Q: What does DFT (r2SCAN) give for the 11 O atoms (those within 4 Å of the defect) at an O vacancy (charge 0; the missing O was bonded to 2 Ga and 3 Zn; nearest metals Zn at 1.7 Å, Ga at 1.7 Å, Ga at 2.3 Å, Zn at 2.4 Å and Zn at 2.5 Å) in low-density a-InGaZnO$_{4}$ model with ρ = 5.53 g·cm⁻³ (remark: not checked against measurements; a learned potential made the glass)?
A: The initial-state ⟨E$_{B}$(defect) − E$_{B}$(no defect)⟩ for the O 1s level of the same atoms is 0.07 eV.